Computed values

formula, case, functional, remark, d_avg of the bonds involved in the stretching mode [Å], bond-parallel Cartesian force constant k∥ between the two bonded atoms [eV/Å²], participation of the named motion in the band [%]
α-cristobalite SiO2(101) with 4.9 NH2 per nm², "band of the N-C stretch of CH3 bonded to N (mixed with the N-C stretch of CH2 bonded to C and N; C-C stretch of CH3 bonded to C; the higher in wavenumber of 2 such; one mode per cell) at the reacting site after the step N-H* + Hf(NEtMe)4 → N-Hf(NEtMe)3* + HNEtMe, 1.6 nm² cell", r2SCAN+rVV10, one of several forms of this termination; the product may have lower forms, 1.457, 19.2, 41